First-principles data

Compound & Symmetry & Functional & Formation energy from the elements [eV atom⁻¹] \\
\hline
LiCaCoH$_{6}$ & F-43m, no. 216 & RPA@r2SCAN & -0.40 \\